Simulation summary

TiTaMnNi (F-43m), +0.5% isotropic strain within the (001) plane; HSE; theoretical Eg: 0.00 eV
FeRhCo4 (Amm2); GGA-PBEsol; polycrystalline longitudinal elastic wave velocity vl: 5.877 km s⁻¹; isotropic aggregate VS: 3.110 km s⁻¹; Debye temperature ΘD from the average sound velocity: 462.9 K